First-principles data

fluorite-type CoSi2, (110) facet, 5.7 Å film; PBEsol (remark: doubtful: it includes the strain energy of another functional's geometry); surface energy per unit area 1.95 J/m2
LuGaO3 [R3c], (11-20) facet, 8.1 Å film; r2SCAN; average nearest-neighbor distance ⟨d_NN⟩ 1.935 angstrom; vertical distance between the film's topmost and bottommost nuclei 7.062 angstrom; minimum nearest-neighbour distance 1.841 angstrom
TiVGeSi3 [C2]; PBE; minimum nearest-neighbour distance 2.515 angstrom
ordered Mg0.4Cd0.4Zn0.2S0.6Se0.4 [P1]; PBEsol; volume per atom 23.9 Å³ per atom
Mg3CdZn2O6 [P3m1], neutral magnesium monovacancy (V_Mg) (site 1 of 3), 36-atom cell, from the pure elements; PBE; defect formation energy 8.34 eV
Hf4CN [Cmmm], (010) facet, 15.2 Å film; PBE; average nearest-neighbor distance ⟨d_NN⟩ 2.241 angstrom; vertical distance between the film's topmost and bottommost nuclei 14.30 angstrom; minimum nearest-neighbour distance 2.198 angstrom
δ′-NbN [P63/mmc], (10-10) surface, 5.0 Å film; PET-OMat-S (machine-learned potential); surface energy per unit area 1.56 J/m2
ordered In0.5Ga0.5AlO3 [R3], neutral indium monovacancy (V_In), 40-atom cell, from the pure elements; MACE-MPA-0+D3(BJ) (machine-learned potential); defect formation energy 7.74 eV